Calculated properties

With r²SCAN, we obtain for Zn₂SiO₄ (space group #55) a formation energy of -2.1 eV/atom. In the lab, Zn2SiO4 (R-3) shows a formation enthalpy of -1636.7 kJ/mol (298 K).

With SCAN, we obtain for NbSiC₂ (space group #160) (remark: doubtful: it includes the strain energy of another functional's geometry) a formation energy of 0.1 eV/atom.

Calculations on Si₂Mo₂CN (space group #65) with GGA-PBE (remark: doubtful: it includes the strain energy of another functional's geometry) yield a formation energy of 0.4 eV/atom.

With GGA-PBE, we obtain for CsVBr3 (space group P63/mmc) (remark: doubtful: it includes the strain energy of another functional's geometry) a formation energy of -1.3 eV/atom.

With MACE-MPA-0 (machine-learned potential), we obtain for Ta2WC3 (space group I4/mmm) a formation energy of -0.4 eV/atom.

With LDA, we obtain for Pd₆TiGe₃Si₃ (space group #156) (remark: not the ground state; doubtful: it includes the strain energy of another functional's geometry) a formation energy of -0.4 eV/atom.

With MACE-MPA-0 (machine-learned potential), we obtain for In₄Ni₃Pt (space group #146) a formation energy of -0.1 eV/atom.

Calculations on Ni₄Cr₄Nb₅Ge (space group #140) with GGA-PBE yield a formation energy of 0.0 eV/atom.

Calculations on In₆Fe₄Ho (space group #121) with GGA-PBE yield a formation energy of 0.0 eV/atom.

Calculations on W₃Ti₃C₅ (space group #8) with optB88-vdW (remark: doubtful: it includes the strain energy of another functional's geometry) yield a formation energy of -0.6 eV/atom.

With revTPSS, we obtain for ScSi₂TaO₈ (space group #119) (remark: doubtful: it includes the strain energy of another functional's geometry) a formation energy of -3.0 eV/atom.

Calculations on Si₆C₅Ge (space group #156) with MACE-MPA-0 (machine-learned potential) (remark: doubtful: it includes the strain energy of another functional's geometry) yield a formation energy of -0.1 eV/atom.